According to a mean-field microkinetic model on RPBE//rev-vdW-DF2 (worse than guessing on published processes), thermal ALD of CoSi on Co/Si-terminated CoSi(100) from CoCp2, then SiH2I2 (doses: 10 Pa for 2 s then 100 Pa for 10 s, with 5 s purges) (remark: this model missed its lab check; growth from the precursor alone may be false; the model has no sink for the precursor's carbon, so any that stays limits growth; some by-products' volatility is assumed; no growth of CoSi, with solid C favoured; that may be false, as this functional puts deposition too far uphill) has a net Co growth per cycle at 100 °C of 0.00 atoms/nm², a net Si growth per cycle at 100 °C of 0.00 atoms/nm², a net Co growth per cycle at 200 °C of 0.00 atoms/nm² and a net Si growth per cycle at 200 °C of 0.00 atoms/nm².
At the level of a mean-field microkinetic model on r2SCAN+rVV10//rev-vdW-DF2 (worse than guessing on published processes), Co(CO)<sub>3</sub>(NO) + O<sub>2</sub> + NH<sub>3</sub> thermal ALD of Co on an Co(0001) substrate, reactants dosed in the order listed (doses: 10 Pa for 2 s then 100 Pa for 10 s then 100 Pa for 10 s, with 5 s purges) (remark: this model missed its lab check; the model has no sink for the precursor's carbon, so any that stays limits growth; self-limited growth, with solid CoN (which is unstable to its elements at 300 °C, and so stands for an impure film) favoured) shows a net Co growth per cycle at 100 °C of 14 atoms/nm².
At the level of a mean-field microkinetic model on rev-vdW-DF2 (worse than guessing on published processes), the Co/Si-terminated CoSi<sub>2</sub>(110) surface dosed with Co(acac)3 and then SiH<sub>3</sub>Cl during thermal ALD of CoSi<sub>2</sub> (doses: 10 Pa for 2 s then 100 Pa for 10 s, with 5 s purges, acac: acetylacetonate) (remark: this model missed its lab check; the model has no sink for the precursor's carbon, so any that stays limits growth; saturation is unsure, as dense layers rebuild the surface; no growth of CoSi2, with solid SiC favoured; that may be false, as this functional puts deposition too far uphill) shows a net Co growth per cycle at 200 °C of 0.00 atoms/nm², a net Si growth per cycle at 200 °C of 0.00 atoms/nm², a net Co growth per cycle at 300 °C of 0.00 atoms/nm², a net Si growth per cycle at 300 °C of 0.00 atoms/nm², a net Co growth per cycle at 400 °C of 0.00 atoms/nm² and a net Si growth per cycle at 400 °C of 0.00 atoms/nm².